ZrNbGa(100) surface in I4/mmm, No. 139, 9.6 Å film / DFT-LDA / work function: 3.97 eV
SnBiSbTe₄, neutral Te_Sb defect in a sheet, 28-atom cell, from the pure elements / BLYP (remark: doubtful: it includes the strain energy of another functional's geometry) / formation energy: 1.05 eV
Sc₄RuAg₃ in P4/mmm, No. 123 / PET-MAD-S 1.6 (machine-learned potential) / shear modulus (Hill average): 41.90 GPa / Young's modulus (Hill average): 108.6 GPa / elastic constant C11: 149.8 GPa / elastic constant C12: 49.34 GPa / elastic constant C13: 70.11 GPa / elastic constant C33: 118.9 GPa
Sr3CuPtO6 in C2/c, Sb substituting for Pt, 1 in 4 / vdW-DF2 (remark: not the ground state) / net spin moment of the cell: 3 μB / largest spin moment on one atom: 0.490 μB
ZrIrSi in Pnma, No. 62 / HISS+SOC / computed band gap: 0.00 eV [experimental value: band gap 0 eV (C37 (Co2Si type), a metal, no gap)]
ordered Sn₀.₆₂₅Ge₀.₃₇₅O in Pmm2, No. 25, ultrathin sheet, 1 layer / r2SCAN+rVV10 (remark: doubtful) / ionization potential: 4.91 eV
PbTe₂(100) surface in I4/mcm, No. 140, 6.9 Å film / PET-MAD-S 1.6 (machine-learned potential) / surface energy: 0.28 J/m2
ordered In₀.₅Ga₀.₅Se₀.₇₅Te₀.₂₅ in Pm, No. 6, ultrathin sheet, 3 layers / r2SCAN+D3(BJ) / mean distance to the nearest neighbour: 2.579 Å / height between the outermost atoms: 22.05 Å / mean spacing of the layers: 8.411 Å
L12 TbTl₃ / DFT-LDA (remark: not the ground state) / density of states within about 0.2 eV of the Fermi level: 3.114 states/eV per atom / mean Fermi velocity: 1.234 10⁵ m/s / spin polarisation near the Fermi level: -84.56 % / largest spin moment on one atom: 5.755 μB
ordered V₃W₀.₅Mo₀.₅ in P4/mmm, No. 123, neutral Va_V defect (site 3 of 3), 32-atom cell / HISS / density of states within about 0.4 eV of the Fermi level: 0.945 states/eV per atom
KAg₂PSe₄(100) surface in I4̄2m, No. 121, 6.8 Å film / HISS (remark: doubtful: it includes the strain energy of another functional's geometry) / surface energy: 0.16 J/m2
tetragonal YOCl in P4/nmm, neutral Cl vacancy, 24-atom cell / HSE / computed widest gap near the Fermi level: 4.045 eV / computed gap between filled and empty levels: 0.935 eV / net spin moment of the cell: 1 μB / largest spin moment on one atom: 0.063 μB
FeIr₂Ni₈(110) surface in C2/m, No. 12, 10.3 Å film / r²SCAN / density of states within about 0.2 eV of the Fermi level: 0.950 states/eV per atom / spin polarisation near the Fermi level: -52.99 % / largest spin moment on one atom: 3.264 μB
Ca₃N₂(101̄1) surface in P3̄m1, No. 164, 8.9 Å film / WC / electron affinity: 1.54 eV
CoPtPdNi in I-4m2, (100) surface, 7.5 Å film / BLYP (remark: doubtful: it includes the strain energy of another functional's geometry) / surface energy: 1.20 J/m2
K₂AgVSe₄(100) surface in Fddd, No. 70, 7.3 Å film / r²SCAN (remark: doubtful) / magnetic moment: 0.10 μB/atom